DFT results

Crystal  Space group  System  Functional  Remark  Result
SiH2Cl2* dissociation into SiH2Cl* and Cl* on Si-terminated CoSi2(111) with 5.4 preadsorbed Co atoms per nm²  -  surface cell area 1.12 nm²  harmonic transition-state theory on RPBE//rev-vdW-DF2  the barrier may be far too high, as the path may not begin at the reactant's lowest pose; the program warned about an electronic state  log10 of the backward rate constant in s⁻¹ (300 °C, per site at unit coverages) -5.0; log10 of the reaction probability per collision from the gas (300 °C) -7.7
bare (100) face of TiN  -  surface Ti atom (bonded to H and 5 N; level with the adsorbate-free surface's top heavy atom) beside reacted BuPO3H2 (split into C4H10O3P (on Ti) and H (on Ti)), surface coverage 0.56 nm⁻²  r²SCAN ΔSCF on r²SCAN+rVV10 geometries  its lab check passed, but had no case like this; other products may be lower  core-level Ti 2p3/2 binding-energy shift (relative to the substrate's own line) 0.23 eV; initial-state part of the Ti 2p3/2 shift (relative to the substrate's own line) 0.22 eV; final-state (screening) part of the Ti 2p3/2 shift (relative to the substrate's own line) 0.01 eV
Si(001)-2×1 with all other surface sites capped by H  -  band of the O-H stretch of OH bonded to Si (one mode per cell) at the reacting site after the step H2O(g) → OH* + H* (at the two atoms of one dimer (bare Si and bare Ge)), cell area 2.4 nm²  DFT (PBEsol)  the product may have lower forms  harmonic wavenumber 3711 cm-1
amorphous GeSe2  -  reaction Ge-Se + H2O → Ge-OH + H-Se of one molecule with one Ge-Se bond, at one 2.36 Å bond picked as typical, with the attacked Ge bonded to 4 Se, and the leaving Se to 2 Ge at an angle of 95° to the bond  r²SCAN+rVV10  barely checked against measurements; a learned potential made the glass; probably about 0.2 eV too low, to judge by coupled cluster on molecules; a higher saddle may lie on the way  transition-state energy (relative to the free gas and the empty glass) 0.77 eV; activation barrier (from the molecule's lowest state beside the bond) 1.21 eV
SiF2CH3* on Si/Ti-terminated Ti5Si3(0001)  -  -  rev-vdW-DF2  the program warned about an electronic state  shortest bond from adsorbate Si to surface Ti 2.60 Å; shortest bond from adsorbate F to surface Ti 2.27 Å; C-H bond length within the adsorbate 1.10 Å; C-Si bond length within the adsorbate 1.88 Å; Si-F bond length within the adsorbate 1.69 Å
4H-SiC  P6_3mc  aluminum-chlorine pair (AlSi–ClC), 4H polytype, charge -1, spin 1/2, on the hexagonal site of C and the quasi-cubic site of Si, about C1 symmetry, nucleus: Si with 4 C at 1.88 to 1.90 Å and 1 Si at 2.63 Å, 2.63 Å from the atom with the most spin  DD-PBE0 on HSE06 geometries  the isotropic part lacks core polarization  isotropic ²⁹Si hyperfine coupling a -14.6 MHz; axial ²⁹Si hyperfine coupling b (A∥ = a + 2b) -1.36 MHz
bare β-Ga2O3(010)  -  surface O atom (bonded to 2 Ga, and to Al of the adsorbate; level with the adsorbate-free surface's top heavy atom) beside reacted AlMe2Cl (split into CH3AlCl (on Ga and O) and CH3 (on Ga)), coverage 0.73 per nm²  r²SCAN ΔSCF on r²SCAN+rVV10 geometries  its lab check passed, but had no case like this; the surface is metastable, as it has a lower form; other products may be lower  core-level O 1s binding energy (from the vacuum level of the adsorbate-free surface, calibrated to one measured line) 536.80 eV; core-level O 1s binding-energy shift (relative to the substrate's own line) 0.46 eV; initial-state part of the O 1s shift (relative to the substrate's own line) 0.26 eV; final-state (screening) part of the O 1s shift (relative to the substrate's own line) 0.20 eV
MoO2Cl2 adsorbate on a bare (001)-oriented slab of β-Mo2N-structured tetragonal W2N  -  molecular adsorption, coverage 0.68 nm⁻²  rev-vdW-DF2  the same calculation in r2SCAN+rVV10 missed its lab check; the surface is metastable, as it has a lower form  adsorption energy (negative if bound) -6.17 eV
Au(111) surface carrying 6.9 adsorbed chlorine atoms per nm², with no termination before adsorption  -  0.87 nm² surface cell  r²SCAN+rVV10  a rebuilt layer, which a real surface needn't reach  mean Bader charge (added Cl bonded to 2 Au) -0.37 e; mean Cl-Au bond length (added Cl bonded to 2 Au) 2.469 Å
HCOOH(ads) → HCO(ads) + OH(ads) on ethylbenzene-precovered Ru(10-15) (1.8 PhEt per nm²)  -  1.69 nm² cell, PhEt: ethylbenzene  rev-vdW-DF2  not checked against measurements; an adsorbed state may be short-lived  reaction energy (each species adsorbed separately) -0.75 eV
RhCl2 on the (100) surface of rhodium  -  -  optB88-vdW//rev-vdW-DF2  the same calculation in rev-vdW-DF2 missed its lab check  formation energy (against Rh(s), HCl(g) and H2(g)) -1.98 eV
the reactant complex of the gas-phase ligand exchange GaF3 + SiH(CH3)3 → GaHF2 + SiF(CH3)3  -  singlet  PW6B95-D3(BJ)//ωB97X-D3(BJ)  not checked against measurements  enthalpy at 298 K relative to the separated reactants -69.5 kJ/mol
zero-bias MIM junction of FE Hf0.5Zr0.5O2(111) (Pca2_1) with Ru(0001) on both sides  -  6 cation planes thick, ordered alloy, hcp Ru strained to fit the film, single domain, polarization counted from cubic fluorite, with Ga in place of all the outermost cations and 1/2 O removed for each outermost cation at its top interface, at the bottom electrode  r²SCAN+rVV10  this method missed its lab check; an interface reacted; includes any change in the interface's bonding  change in the electron barrier on polarization switching (pointing away from the electrode minus toward it) -0.17 eV; effective screening length -0.022 Å
cassiterite (SnO2)  -  indium-niobium pair (InSn–NbSn), charge +1, spin 1/2, about Cs symmetry, nucleus: Sn with 6 O at 2.05 to 2.11 Å, 4.9 Å from the atom with the most spin, mean of 2 alike  r²SCAN on HSE06 geometries  the isotropic part lacks core polarization  isotropic ¹¹⁹Sn hyperfine coupling a 23.6 MHz; axial ¹¹⁹Sn hyperfine coupling b (A∥ = a + 2b) -0.37 MHz
InAs  F-43m  pulled along [111] under a steady isostatic pressure of 4 GPa, otherwise free to deform, stress and strain zeroed after pressurization  r2SCAN meta-GGA  -  distance between the In-As neighbours that the load stretches most (at 0% tensile strain) 2.593 Å; distance between the In-As neighbours that the load stretches most (at 1% tensile strain) 2.603 Å; distance between the In-As neighbours that the load stretches most (at 2.5% tensile strain) 2.619 Å; distance between the In-As neighbours that the load stretches most (at 5% tensile strain) 2.649 Å; distance between the In-As neighbours that the load stretches most (at 7.5% tensile strain) 2.685 Å; distance between the In-As neighbours that the load stretches most (at 10% tensile strain) 2.728 Å
interstitial Ag in fluorinated silica glass (SiOF) containing 7% F  -  in the 0 charge state, mean over the most stable site of each cell  DD-PBE0 on r²SCAN geometries  not checked against measurements; the glass is a bond-switching model  solution energy (against a free Ag atom) 0.16 eV
partially Br-exchanged AlN(10-10) (1.1 NH2 per nm² replaced by Br), originally with one NH2 on each top Al and one H on each top N  -  0.93 nm² surface cell  r²SCAN+rVV10  -  mean Bader charge before the modification (surface Al bonded to 1 Br of the added atoms) 2.51 e; mean Bader charge after the modification (surface Al bonded to 1 Br of the added atoms) 2.48 e; mean length of the intact back bonds to N before the modification (surface Al bonded to 1 Br of the added atoms) 1.898 Å; mean length of the intact back bonds to N after the modification (surface Al bonded to 1 Br of the added atoms) 1.875 Å
Pd2Si  P-62m  vacancy-mediated antimony diffusion, replacing palladium, with a palladium-site vacancy as its partner  RPBE on r²SCAN geometries  not checked against measurements; the host rearranges differently round the pair and the lone vacancy  solute-vacancy binding energy (positive if they attract) 0.37 eV
amorphous indium silicon oxide (In:Si = 14:1 in atomic ratio) with interstitial hydrogen  -  structure 1, 152 atoms per cell, E_F = E_C, μ = ½E(H2)  HISS  a learned potential made the glass; not checked against measurements  formation energy at the most stable site (charge +1) -1.16 eV; formation energy at the most stable site (charge -1, counting only the hydride at -1) 0.42 eV; formation energy at the most stable site (charge -1, as a hydroxyl beside two trapped electrons) 1.09 eV
V2N  P-31m  Rh on V's site  PBEsol on r²SCAN geometries  not checked against measurements  solution energy (against bulk Rh and bulk V) 2.32 eV
amorphous InGaZnO4 with 6.9 OH per nm²  -  band of the rock of SiH2 bonded to two O (mixed with the skeletal bend at SiH2 bonded to two O; one mode per cell) at the reacting site after the step O-H* + O-SiH2(NEt2)* → (O)2SiH2* + HNEt2 (earlier: SiH2(NEt2)2 binds at O-H and loses NEt2 as HNEt2), 1.2 nm² cell  DFT (PBEsol)  such values missed their lab check in r2SCAN+rVV10; one small patch, and a learned potential made the glass; the product may have lower forms  harmonic wavenumber 659 cm-1
CH3OH* → CH3* + OH* on iridium(211) with a preadsorbed acac layer of 1.6 acac per nm²  -  1.82 nm² cell, acac: acetylacetonate  rev-vdW-DF2  this method missed its lab check on clean surfaces' barriers; the layer has a lower arrangement that the search missed; the barrier may be too high, as the path starts above the reactants' lowest state; the search may have missed a lower arrangement of the layer; the clean surface's cell may differ in width  energy of the transition state less that on the clean surface, both relative to the gas 0.14 eV
amorphous In-Ga oxide (In:Ga = 2:1)  -  Ga atom (bonded to 6 O; to 5 O without the defect; 3.81 Å from the defect) at interstitial H (charge -1; as H on metal; nearest metals In at 1.7 Å, Ga at 2.6 Å, In at 2.8 Å, In at 3.0 Å and In at 3.4 Å)  r2SCAN meta-GGA  such values missed their lab check; a learned potential made the glass; usually not the lowest form at this charge; includes a lasting rearrangement of the glass  quadrupole coupling C_Q of ⁷¹Ga -22.4 MHz; field-gradient asymmetry η 0.66
breaking of the W-O bond in a cluster model of WO3, WO2(OH)-OWO2OH, on reaction with F⁻ in the aqueous phase  -  explicit solvation by 4 further H2O, 1 mol dm⁻³ etchant, mechanism in which the metal first coordinates the new ligand  LC-ωPBE-D3(BJ)/SMD//B3LYP-D4  this method missed its lab check; the change with temperature is unreliable; the metal has fewer neighbors than in many solids, so may react far more easily than its film; the metal may hold too few waters; ωB97M-V's barriers on metals are below measured ones; forms with a further bridge, which can be much lower, were left out  log10 of the Eyring rate per bond in s⁻¹ (80 °C, 1 mol/L of etchant) 7.0
amorphous oxide with a metal composition of In:Ga:Zn = 2:3:1  -  O atom (bonded to 4 Ga; 2.67 Å from the defect) at an O vacancy holding one H (charge +1; as H on metal; the missing O was bonded to 1 In, 2 Ga and 1 Zn; nearest metals Ga at 2.0 Å, Zn at 2.1 Å, In at 2.3 Å, Ga at 2.4 Å and Ga at 3.4 Å)  HSE06 on r²SCAN geometries  such values missed their lab check; a learned potential made the glass; includes a lasting rearrangement of the glass  quadrupole coupling C_Q of ¹⁷O 4.84 MHz
polar orthorhombic Hf0.5Zr0.5O2 (Pca2₁) with N on 3.12% of anion sites, charge-compensated by vacancies on 1.56% of O sites  -  (111) layer under equibiaxial strain of 0%, one Hf16Zr16O61N2 special quasi-random cell, domain-wall-free switching with interchange of spacer and polar sublayers  DFT-LDA  the same calculation in r2SCAN+rVV10 missed its lab check; real films switch at far lower fields  intrinsic coercive field from the path's steepest slope (forward) 11.8 MV/cm; intrinsic coercive field from the path's steepest slope (backward) 8.2 MV/cm
CH3CHOH on the (110) surface of molybdenum precovered with 4.5 N(CH3)2 species per nm²  -  surface cell area 1.12 nm²  r²SCAN+rVV10//rev-vdW-DF2  the same calculation in rev-vdW-DF2 missed its lab check on clean surfaces; the layer rearranges into a higher form than its reference, and a lower one may exist  formation energy (against CH4(g), H2O(g) and H2(g)) 1.88 eV; change in adsorption energy from the clean surface (positive if weaker) 0.84 eV
the reaction Ni(tmeda)Cl* → Ni(tmeda)* + Cl* on Ni(111)  -  tmeda: tetramethylethylenediamine  optB88-vdW//rev-vdW-DF2  the same calculation in rev-vdW-DF2 missed its lab check  activation barrier from the adsorbed reactant 0.05 eV
Al(CH3)2Cl* dissociation into Al(CH3)2* and Cl* on Al-terminated Al3Ti(110) with 6.4 preadsorbed I atoms per nm²  -  surface cell area 1.4 nm²  r²SCAN+rVV10//rev-vdW-DF2  the same calculation in rev-vdW-DF2 missed its lab check on clean surfaces' barriers; the layer has a lower arrangement that the search missed; the saddle has no imaginary mode on a rigid slab; the surface itself rearranges; counts from the reactant's rearranged layer; the top may be too high, as its layer is in a higher form than the reactant's; it binds differently on the clean surface; the clean surface's value is doubtful  energy of the transition state less that on the clean surface, both relative to the gas 1.39 eV
HfO2  Pca2_1  carbon-nitrogen pair (CO–NO), lowest-energy configuration for each charge state  r2SCAN meta-GGA  not checked against measurements  relaxation volume (charge +3, Fermi level at the valence band top) 7.2 Å³; relaxation volume (charge +3, Fermi level at the conduction band bottom) 12.5 Å³; slope of the formation energy with tensile biaxial strain in the (001) plane (charge +3, Fermi level at the valence band top) -76 meV/%; slope of the formation energy with tensile strain under uniaxial stress along [100] (charge +3, Fermi level at the valence band top) -83 meV/%
CH3CHNCH3 on Al/Cu-terminated η2-CuAl(001) (axis setting b < c < a)  -  -  optB88-vdW//rev-vdW-DF2  the same calculation in rev-vdW-DF2 missed its lab check  adsorption energy (negative if bound) -1.96 eV; formation energy (against CH4(g), NH3(g) and H2(g)) 1.45 eV
V_O defect in the interface region of a-ZrO2 on a-Al2O3  -  5.4 Å into the amorphous ZrO2 from interface 1, total charge +2, reaction: H in the O vacancy + H on a nearby anion → the vacancy + H2  HSE06 + transition-state theory with a kT/h prefactor  one path at one site in one model; not checked against measurements  log10 of the zero-point-corrected forward rate per second (at 125 °C) 7.9; log10 of the zero-point-corrected forward rate per second (at 400 °C) 10.2; log10 of the zero-point-corrected reverse rate per second (at 125 °C) 7.1; log10 of the zero-point-corrected reverse rate per second (at 400 °C) 9.7